First-principles data

Sr2PtTiO6 [I4/m] | r²SCAN, of the electrons alone, at long wavelengths | refractive index (RI): 2.540 | optical birefringence: 0.014
LiBeBO3 [P-1] | r²SCAN, of the electrons alone, at long wavelengths | refractive index (RI): 1.618 | optical birefringence: 0.079
NaScF₄ [P4/nbm] | r²SCAN, of the electrons alone, at long wavelengths | refractive index (RI): 1.509 | optical birefringence: 0.061; vs expt.: NaScF4 (hexagonal): refractive index 1.431 (at 589 nm, in the basal plane)
K2YScO4 [P2/m] | r²SCAN, of the electrons alone, at long wavelengths | refractive index (RI): 1.866 | optical birefringence: 0.154
CoSiP₃ [P2₁] | r²SCAN, of the electrons alone, at long wavelengths | refractive index (RI): 4.588 | optical birefringence: 0.223
Rb₂NaBN₂ [I4/mmm] | r²SCAN, of the electrons alone, at long wavelengths | refractive index (RI): 1.772 | optical birefringence: 0.130
RbIO₃ [R3m] | r²SCAN, of the electrons alone, at long wavelengths | refractive index (RI): 1.821 | optical birefringence: 0.133
KTaMo2O9 [Cm] | r²SCAN, of the electrons alone, at long wavelengths | refractive index (RI): 2.115 | optical birefringence: 0.170
monoclinic LaTaO₄ | r²SCAN, of the electrons alone, at long wavelengths | refractive index (RI): 2.174 | optical birefringence: 0.050
KNa₂VO₄ [I4̄2m] | r²SCAN, of the electrons alone, at long wavelengths | refractive index (RI): 1.648 | optical birefringence: 0.007
LiScS₂ [P3̄m1] | r²SCAN, of the electrons alone, at long wavelengths | refractive index (RI): 2.504 | optical birefringence: 0.332
Li7TaO6 [R3] | r²SCAN, of the electrons alone, at long wavelengths | refractive index (RI): 1.799 | optical birefringence: 0.039
Sr₄Re₇O₂₈Cl [P2] | r²SCAN, of the electrons alone, at long wavelengths | refractive index (RI): 1.542 | optical birefringence: 0.017
TiRuTe [F4̄3m] | PBEsol, of the electrons alone | refractive index (RI): 4.365 | optical birefringence: 0.000
Sc₂Se₃ [P3̄1m] | r²SCAN, of the electrons alone, at long wavelengths | refractive index (RI): 2.988 | optical birefringence: 0.007
α-Bi₂O₂(SeO₃) | HSE06, of the electrons alone, at long wavelengths | refractive index (RI): 2.063 | optical birefringence: 0.131